First-principles data

formula & functional & remark & ΔE for moving the solute from its most stable bulk Ag site to the segregation site (negative = downhill) [eV] \\
\hline
Cl migration along the Σ5 (310)[001] symmetric tilt grain boundary in fcc Ag & DFT (PBEsol) & the same calculation in r2SCAN missed its lab check & -0.67 \\